DFT results

Formula; System; Functional; Remark; Result
H_i in a-In-Ga-Sn-O (In:Ga:Sn = 4:1:1); -; HSE06 hybrid DFT; "a learned potential made the glass; not checked against measurements; the RPA puts such levels lower in energy"; standard deviation across samples of the (+1/-1) charge transition level, using the most stable site for each charge state (hydride only for charge -1) 0.11 eV
protolytic elimination of HBr from ScBr2I + HI to form ScBrI2 in the gas phase; -; collision-limit rate theory on ωB97M-V//ωB97X-D3(BJ); "this method missed its lab check on rates; no saddle was found, and the real rate may be far lower"; "upper-bound log₁₀[k_∞(100 °C)/(cm³ molec⁻¹ s⁻¹)] -11.6; upper-bound log₁₀[k_∞(200 °C)/(cm³ molec⁻¹ s⁻¹)] -11.1; upper-bound log₁₀[k_∞(300 °C)/(cm³ molec⁻¹ s⁻¹)] -10.8; upper-bound log₁₀[k_∞(400 °C)/(cm³ molec⁻¹ s⁻¹)] -10.6"
interstitial H in a stack of monoclinic HfO2(010) between Mo(110) electrodes; 3.5 Å from the electrode's outer plane at interface 1, in the monoclinic HfO2, 9.4×10¹³ per cm²; HSE06 hybrid DFT; "one site in one model; the defect moves or rebonds away from this site; only one void was searched; not checked against measurements"; defect formation energy for electrons exchanged with the electrode Fermi level, with respect to H2 molecules 0.41 eV
a-In–Ga–Zn–O with cation ratio In:Ga:Zn = 1:3:2; "Zn atom (with a share of the trapped electrons; neighbours O at 1.94 and 1.97 Å; nearest metal Ga at 2.49 Å; 1.16 Å from the defect) at an O vacancy with one H 3.6 Å away (charge -1; as H on metal; the missing O was bonded to 1 Ga and 3 Zn; the metals nearest to the vacant site are Zn at 1.2 Å, Ga at 1.6 Å, Zn at 2.4 Å, Ga at 3.0 Å and Ga at 3.5 Å)"; LAK ΔSCF on r2SCAN geometries; "not checked against measurements; a learned potential made the glass; metals trap two of the electrons, and in HSE06 such forms are almost never as stable as charge +1; without the cell's charged background, about 0.2 eV higher per unit of positive charge"; Zn 2p core-level binding energy shift relative to the Zn average in the defect-free film 0.27 eV